First-principles data

r2SCAN on HSE06 geometries predicts that a vanadium substitutional on Zr in monoclinic zirconium(IV) oxide (charge -2, spin 3/2, about C1 symmetry, nucleus: Zr with 7 O at 2.03 to 2.28 Å, 3.14 Å from the atom with the most spin) (remark: hardly checked against measurements for such a metal; the isotropic part is numerically unsure by about 3 MHz; the isotropic part lacks core polarization; in a test radical the isotropic part was over 25% off the all-electron value) has an isotropic ⁹¹Zr hyperfine coupling a of -1.12 MHz.
rev-vdW-DF2 predicts that the band of the bend of OH bonded to Si (the highest in wavenumber of 3 such; one mode per cell) on amorphous SiO₂ with 4.1 OH/nm² (computational cell 1.5 nm² in area) (remark: not checked against measurements; one small patch, and a learned potential made the glass) has an infrared intensity (per cell, field normal to the surface) of 24 km/mol.
r2SCAN+rVV10 on r2SCAN geometries predicts that one impact of a neutral 50 eV Ar atom on clean Si₀.₅Ge₀.₅(100)-p(2×2) surface with buckled dimers (incident at 55° from the normal, on a line that passes 0.66 Å from Si 3.0 Å below the top and 1.91 Å from Si 1.8 Å below the top, slab at 0 K, at the moment of the greatest force on the projectile) (remark: not checked against measurements; one trajectory, not a mean) has a potential energy (relative to the slab at rest and the projectile far away) of 17.03 eV.
LAK ΔSCF on r2SCAN geometries gives a Ga atom (neighbours O at 1.95, 1.98, 1.99, 1.99 and 2.01 Å; H at 1.75 Å; nearest metal In at 2.97 Å; 1.75 Å from the defect) at an O vacancy holding one H (charge -1; as H on metal; the missing O was bonded to 2 In and 1 Ga; nearest metals Ga at 1.5 Å, In at 2.0 Å, In at 2.6 Å, In at 3.2 Å and Ga at 3.2 Å) in amorphous indium-gallium oxide (2:1 In:Ga) (remark: not checked against measurements; a learned potential made the glass; it may ionize in a larger cell; metals trap two of the electrons, and in HSE06 such forms are almost never as stable as charge +1; without the cell's charged background, about 0.2 eV higher per unit of positive charge) a core-level Ga 2p binding-energy shift (relative to its element's mean in the defect-free film) of -0.47 eV.
r2SCAN on r2SCAN+rVV10 geometries gives a surface Ga atom (bonded to H and 3 N; 0.1 Å above the adsorbate-free surface's top heavy atom; one of 2 alike) beside reacted trisilylamine (split into H7NSi3 (on N) and 2 × H (on Ga)) on bare, unpassivated (101̄0) GaN (at a coverage of 1.01/nm²) (remark: other products may be lower) a Bader charge of Ga (ground state) of 1.46 e and a Bader charge of Ga (with the core hole, counting its charge) of 1.77 e.
PBEsol ΔSCF on r2SCAN+rVV10 geometries gives a C atom (bonded to H and 2 C; one of 4 alike) of intact adsorbed benzotriazole on HfO₂(1̄11) (monoclinic, clean surface) (at a coverage of 0.76/nm²) (remark: not checked against measurements; at best metastable, as a reacted form is lower; less sure, as electrons probably drifted into a level that the hole pulls down) a core-level C 1s binding-energy shift (relative to C bonded to H and 2 C in gaseous benzotriazole, a mean over 4 such atoms) of 0.19 eV.
r2SCAN+rVV10 gives Er on Mg's site in MgZnSe2 in P-4m2 (an ordered alloy) a Bader charge of the Er atom (defect charge +1) of 1.87 e.
HISS gives a Ta substitutional on Ga (Ta_Ga) in zinc-blende gallium monophosphide in #216 (net spin moment: 0 μB for charge +2, 1 μB for charge +1) (remark: such values missed their lab check) a vertical emission energy if radiative (electron capture at charge +2) of 2.04 eV, a vertical photoionization energy (electron release from charge +1) of 2.36 eV, a vertical emission energy if radiative (hole capture at charge +1) of 0.18 eV and a vertical photoionization energy (hole release from charge +2) of 0.50 eV.
r2SCAN with half a core hole predicts that an O atom (neighbours Ga at 1.85 Å (which has 4 O), In at 2.16 Å (5 O), In at 2.24 Å (3 O); 3.08 Å from the defect) at an O vacancy (charge 0; the missing O was bonded to 3 In; nearest metals In at 1.6 Å, In at 2.2 Å, In at 2.6 Å, In at 2.8 Å and Ga at 3.0 Å) in amorphous In-Ga oxide (In:Ga = 3:1) (remark: such values missed their lab check; a learned potential made the glass) has a shift of the onset of the O K-edge absorption (relative to the same atom without the defect) of -0.35 eV and a shift of the centroid of the O K-edge absorption (relative to the same atom without the defect) of -0.29 eV.
DFT-r2SCAN predicts that SnS-type monolayer SnS (at -4% biaxial strain, in a form that is relaxed from a start with the two planes slid opposite ways, and the metals close together between the chalcogens, on the polar form's lattice) (remark: not checked against measurements) has an energy relative to the polar form of 438.05 meV per 4-atom cell.
TASK gives W on Hf's site near the interface of monoclinic HfO2(001) on amorphous SiO2 (in monoclinic HfO₂, 1.1 Å from interface 2, at a 7-O coordinated site) (remark: one site in one model; shallow levels aren't counted; includes a wider rearrangement of the stack) a stable charge with the Fermi level at the VBM of monoclinic HfO2 of 2 e and a stable charge with the Fermi level at the CBM of monoclinic HfO2 of -3 e.
DD-PBE0 on HSE06 geometries predicts that a F substitutional on O neighboring a F substitutional on O (F_O–F_O) in hafnium zirconate in #7 (polar orthorhombic phase, Hf and Zr in alternate (001) planes, charge -1, spin 1/2, on the O site with 1 Hf and 2 Zr at a mean 2.11 Å and the O site with 1 Hf and 2 Zr at a mean 2.11 Å, about C1 symmetry, nucleus: Hf with 7 O at 2.04 to 2.23 Å, 3.5 Å from the atom with the most spin) (remark: this charge is never the stable one) has a net spin on the atom (in its Voronoi cell) of 0.059 electrons.
r2SCAN-D4//ωB97X-D3(BJ) gives the gas-phase silylation Rh(MeCp)(chd) + SiH4 → Rh(SiH3)(chd) + MeCpH (MeCpH: 1-methylcyclopentadiene, chd: 1,3-cyclohexadiene) (remark: not checked against measurements; the saddle lies below the separated products; part of the path wasn't followed, so the barrier may be higher; a far lower saddle may exist) an activation enthalpy at 298 K (from separated reactants, singlet path) of 97.7 kJ/mol.
DFT-PBEsol predicts that a single Au adatom on the Hf(0001) surface has a distance to the nearest Hf atom (at the easiest hop's saddle) of 2.65 Å, a height above the clean surface's outermost atom (at the easiest hop's saddle) of 1.99 Å and a magnitude of its Hirshfeld spin moment (at the easiest hop's saddle) of 0.00 μB.
r2SCAN ΔSCF predicts that an O atom (of a hydroxyl; neighbours In at 2.16 Å (which has 6 O), In at 2.28 Å (5 O), In at 2.40 Å (6 O); H at 1.028 Å; 1.03 Å from the defect) at interstitial H (charge -1; as a hydroxyl; nearest metals In at 2.3 Å, In at 2.7 Å, In at 2.7 Å, In at 2.8 Å and In at 3.1 Å) in In₂O₃ with an amorphous structure (remark: a learned potential made the glass; it may ionize in a larger cell; metals trap two of the electrons, and in HSE06 such forms are almost never as stable as charge +1; includes a lasting rearrangement of the glass; without the cell's charged background, about 0.2 eV higher per unit of positive charge) has a core-level O 1s binding-energy shift (relative to its element's mean in the defect-free film) of 0.48 eV.
rev-vdW-DF2 gives the band of the bend of OH bonded to Al (the lower in wavenumber of 2 such; one mode per cell) at the reacting site after the step O-H* + MoO2Cl2 → O-MoO2Cl* + HCl on AlN(10-10), with one OH on each top Al and one H on each top N (0.9 nm² cell) (remark: the product may have lower forms) a harmonic wavenumber of 675 cm-1.
PBEsol on HSE06 geometries predicts that a W substitutional on In (W_In) in indium gallium zinc oxide in #10 (Ga and Zn ordered in rows, charge +2, spin 1/2, on the In site with 6 O at a mean 2.19 Å, about Ci symmetry, nucleus: In with 6 O at 2.13 to 2.30 Å, 3.34 Å from the atom with the most spin, mean of 2 alike) (remark: sensitive to the k-mesh; the isotropic part lacks core polarization) has an isotropic ¹¹⁵In hyperfine coupling a of 156 MHz and an axial ¹¹⁵In hyperfine coupling b (A∥ = a + 2b) of 1.15 MHz.
DD-r2SCAN predicts that La on Ca's site next to a vacancy of F in CaF2 in Fm-3m (in its lowest form at each charge) (remark: the supercell may bias an open shell's anisotropy; not checked against measurements) has a slope of the formation energy with tensile biaxial strain in the (001) plane (charge -1, Fermi level at the valence band top, minimum over orientations) of -165 meV/%, a slope of the formation energy with tensile biaxial strain in the (001) plane (charge -1, Fermi level at the valence band top, maximum over orientations) of -150 meV/%, a slope of the formation energy with tensile strain under uniaxial stress along [110] (charge -1, Fermi level at the valence band top, minimum over orientations) of -45 meV/% and a slope of the formation energy with tensile strain under uniaxial stress along [110] (charge -1, Fermi level at the valence band top, maximum over orientations) of -41 meV/%.
DFT-r2SCAN gives an In atom (bonded to 5 O; 2.81 Å from the defect) at interstitial H (charge -1; as a hydroxyl; nearest metals Zn at 2.6 Å, In at 2.8 Å, Ga at 2.8 Å, In at 2.8 Å and Zn at 2.9 Å) in amorphous InGaZnO_x (In/Ga/Zn molar ratio 3/1/2) (remark: not checked against measurements; a learned potential made the glass; it may ionize in a larger cell; metals trap two of the electrons, and in HSE06 such forms are almost never as stable as charge +1; without the cell's charged background, about 0.2 eV higher per unit of positive charge; with the core hole its sign may differ) an initial-state In 1s binding-energy shift (relative to its element's mean in the defect-free film) of 0.11 eV and an initial-state In 1s binding-energy shift (relative to the same atom without the defect) of 0.12 eV.
DFT-r2SCAN gives an O atom (bonded to 3 In; 3.81 Å from the defect) at an O vacancy (charge +2; the missing O was bonded to 2 In and 1 Zn; nearest metals In at 2.1 Å, Zn at 2.4 Å, In at 3.0 Å, Zn at 3.0 Å and In at 3.2 Å) in amorphous indium-zinc oxide (2:1 In:Zn) (remark: not checked against measurements; a learned potential made the glass; includes a lasting rearrangement of the glass; without the cell's charged background, about 0.2 eV higher per unit of positive charge; with the core hole its sign may differ) an initial-state O 1s binding-energy shift (relative to its element's mean in the defect-free film) of 0.17 eV and an initial-state O 1s binding-energy shift (relative to the same atom without the defect) of 0.32 eV.
optB88-vdW//rev-vdW-DF2 predicts that SiCl4 adsorbed on Si-terminated tetragonal MoSi2(112) precovered with 19.4 Mo per nm² (1.24 nm² cell) (remark: the same calculation in rev-vdW-DF2 missed its lab check on clean surfaces; an adsorbed state may be short-lived; it may split as it lands) has an adsorption energy (negative if bound) of -1.09 eV.
ωB97X-D3(BJ) predicts that the transition state for the oxidative addition reaction Pt(CH₃)₂(CO) + SiH₂Cl₂ → Pt(SiH₂Cl)(CH₃)₂Cl(CO) in the gas phase (singlet reaction channel) has a Si-Cl distance (breaking bond) of 2.19 Å, a Si-Cl Mayer bond order (breaking bond) of 0.87, a Pt-Si distance (forming bond) of 2.56 Å, a Pt-Si Mayer bond order (forming bond) of 0.48, a Pt-Cl distance (forming bond) of 2.46 Å and a Pt-Cl Mayer bond order (forming bond) of 0.33.
PBE0-D3(BJ)/SMD//B3LYP-D4 predicts that the wet-etch step in which aqueous F⁻ breaks the Si-O bond of the SiO₂ cluster model Si(OH)₂F-OSiH₃ (6 extra explicit H2O, [etchant] = 1 M, associative pathway) (remark: this method missed its lab check; the change with temperature is unreliable) has a log10 of the Eyring rate per bond in s⁻¹ (80 °C, 1 mol/L of etchant) of 3.3.
dielectric-dependent range-separated hybrid r2SCAN predicts that a pair of substitutional N atoms on adjacent top and bottom Se sites in freestanding monolayer 2H-MoSe₂ has a most stable charge with Fermi level in mid gap of 0.00 e, a highest stable charge of 0.00 e and a lowest stable charge of -2 e.
DFT-HSE06 gives Rh on Al's site in alpha-Al2O3 in R-3c (charge +1, spin 1/2, about C1 symmetry, nucleus: O with 3 Al at 1.86 to 2.01 Å and 1 Rh at 1.94 Å, 1.94 Å from the atom with the most spin) a net p spin on the atom (in its PAW sphere) of 0.049 electrons.
HISS predicts that an O vacancy with added F near the interface of amorphous Al2O3 on SnO(001) (2.7 Å into the SnO from interface 1) (remark: one site in one model; one charge is only metastable; its depth differs with its charge; the same calculation in HSE06 missed its lab check) has a transition level above valence band of SnO (+1/0) of 0.99 eV, a transition level above valence band of SnO (+1/-1) of 0.92 eV and a transition level above valence band of SnO (0/-1) of 0.84 eV.
RPBE ΔSCF on r2SCAN+rVV10 geometries gives a surface Ta atom (bonded to 10 Ta, and to Al of the adsorbate; level with the adsorbate-free surface's top heavy atom) beside the adsorbed product of the step AlCl3 → AlCl2* + Cl* on clean Ta(110) (at a coverage of 0.81/nm²) (remark: its lab check passed, but had no case like this; the product may have lower forms) a core-level Ta 4f7/2 binding energy (from the Fermi level, calibrated to one measured line) of 21.72 eV and a core-level Ta 4f7/2 binding-energy shift (relative to the substrate's own line) of 0.15 eV.
PBEsol ΔSCF on r2SCAN+rVV10 geometries gives a surface S atom (bonded to Ge, and to Mo of the adsorbate; 0.1 Å above the adsorbate-free surface's top heavy atom) beside the adsorbed product of the step S-H* + MoO2Cl2 → S-MoO2Cl* + HCl on Ge(100)(2×1) with 0.5 ML SH and 0.5 ML H paired on each dimer, with SH confined to one side of the row (at a coverage of 0.78/nm²) (remark: its lab check passed, but had no case like this; the product may have lower forms; less sure, as electrons probably drifted into a level that the hole pulls down) a core-level S 2p3/2 binding energy (from the vacuum level of the adsorbate-free surface, calibrated to one measured line) of 167.05 eV.
HISS gives substitutional Au neighboring substitutional Ga (Au_Si–Ga_Si) in diamond cubic elemental silicon in #227 (net spin moment: 2 μB for charge 0, 1 μB for charge -1) (remark: the spin is unsure; such values missed their lab check) a vertical emission energy if radiative (electron capture at charge 0) of 0.43 eV, a vertical photoionization energy (electron release from charge -1) of 0.76 eV, a vertical emission energy if radiative (hole capture at charge -1) of 0.66 eV and a vertical photoionization energy (hole release from charge 0) of 0.99 eV.
DFT (LDA) gives antipolar orthorhombic (Pbca) HfO2 with Ti on 12.5% of the cation sites (clamped to the polar phase's (111) plane at +2% biaxial strain, in its own lowest orientation, one quasi-random Hf28Ti4O64 cell) (remark: not checked against measurements) a shortest edge of the pseudocubic cell of 4.959 Å, a middle edge of the pseudocubic cell of 5.007 Å and a longest edge of the pseudocubic cell of 5.191 Å.
DFT-r2SCAN gives interstitial Ba in amorphous Si₂N₂O (charge state +2, averaged over the lowest-energy site in each cell) (remark: a learned potential made the glass) a Bader charge of Ba of 1.65 e and a net spin moment of 0.0 μB.
RPBE on r2SCAN geometries gives vacancy-mediated W diffusion in nickel disilicide in #225 (substitutional on the Ni site, paired with a Ni vacancy, chemical potentials limited by the elemental phases or spontaneous vacancy formation, competing compounds neglected) (remark: the same calculation in r2SCAN missed its lab check; diffusion in real samples may be far faster) an activation energy of diffusion with equilibrium vacancies (Ni-rich) of 5.03 eV and an activation energy of diffusion with equilibrium vacancies (Si-rich) of 4.09 eV.